Simulation summary

According to AM05, Co substituting for Ni (site 4 of 5) in Pt2PdNi5 (R3m) (20% Co) has a density of states within about 0.4 eV of the Fermi level of 1.378 states/eV per atom, a spin polarisation near the Fermi level of -59.72 %, a net spin moment of the cell of 5.242 μB and a largest spin moment on one atom of 1.839 μB.

As measured, PtS (P42/mmc) has a band gap of 0.64 eV (tetragonal, B17, polycrystal, thermal gap, p-type). At the RS-DDH level, cooperite (platinum(II) sulfide) shows a calculated widest gap near the Fermi level of 1.216 eV and a calculated gap between filled and empty levels of 1.216 eV.